Simulation summary

When CdCuI3 (P-3m1) is calculated with PBE0, the DFT-PBE0 energy gap Eg is 2.85 eV.
We ran HSE06 on sulvanite-type TaCu3Te4 and found that its theoretical electronic band gap is 1.75 eV.